Simulation summary

With r²SCAN with HSE06 band edges, we obtain for Se vacancy in Y3CuGeSe7 (P63) (site 6c at 0.09 0.57 0.75, in the growth that favours it most) (remark: further charges may be stable) a formation energy E_f of the defect with charge +2 for a Fermi level at the top of the valence band of 0.12 eV, a formation energy E_f of the defect with charge +1 for a Fermi level at the top of the valence band of 0.97 eV and a formation energy E_f of the defect with charge 0 for a Fermi level at the top of the valence band of 1.28 eV.

Calculations on antisite F on the S sublattice (FS) in F4 La2 S2 Sr1 (No. 139) (in the growth that favours it most) with r²SCAN with HSE06 band edges (remark: further charges may be stable) yield a formation energy E_f of the defect with charge +1 for a Fermi level at the top of the valence band of -2.00 eV and a formation energy E_f of the defect with charge 0 for a Fermi level at the top of the valence band of 0.70 eV.

With r²SCAN+rVV10 with HSE06 band edges, we obtain for the H interstitial (H_i) in Ba2 S4 Ti1 (No. 11) (in the growth that favours it most) a formation energy E_f of the defect with charge +1 for a Fermi level at the top of the valence band of -0.22 eV, a formation energy E_f of the defect with charge 0 for a Fermi level at the top of the valence band of 2.25 eV and a formation energy E_f of the defect with charge -1 for a Fermi level at the top of the valence band of 3.93 eV.

Calculations on an Al-on-Zr substitution (AlZr) in HZO (No. 115) (in the growth that favours it most) with r²SCAN with HSE06 band edges yield a formation energy E_f of the defect with charge +1 for a Fermi level at the top of the valence band of 0.73 eV, a formation energy E_f of the defect with charge 0 for a Fermi level at the top of the valence band of 2.49 eV and a formation energy E_f of the defect with charge -1 for a Fermi level at the top of the valence band of 3.37 eV.

With r²SCAN with HSE06 band edges, we obtain for a Nd-on-Hg substitution (NdHg) in Ag1 Ga1 Hg2 S4 (No. 121) (in the growth that favours it most) a formation energy E_f of the defect with charge +1 for a Fermi level at the top of the valence band of 0.04 eV and a formation energy E_f of the defect with charge 0 for a Fermi level at the top of the valence band of 1.22 eV.

With r²SCAN+rVV10 with HSE06 band edges, we obtain for La on Y's site in Y2Se3 (Fddd) (site 16g at 0.12 0.12 0.38, in the growth that favours it most) a formation energy E_f of the defect with charge 0 for a Fermi level at the top of the valence band of 0.58 eV.

With r²SCAN with HSE06 band edges, we obtain for interstitial O in Ra2In2O5 (Ima2) (in the growth that favours it most) (remark: further charges may be stable) a formation energy E_f of the defect with charge -1 for a Fermi level at the top of the valence band of 1.88 eV and a formation energy E_f of the defect with charge -2 for a Fermi level at the top of the valence band of 2.92 eV.

With r²SCAN+rVV10 with HSE06 band edges, we obtain for a Se monovacancy (VSe) in Hg3 Mg1 Se4 (No. 215) (in the growth that favours it most) (remark: further charges may be stable) a formation energy E_f of the defect with charge +2 for a Fermi level at the top of the valence band of 0.01 eV and a formation energy E_f of the defect with charge 0 for a Fermi level at the top of the valence band of 1.34 eV.